First-principles data

crystal	symmetry	theory	volume [Å³ per atom]
Cu3Zn2O5	#2	DFT-r2SCAN	11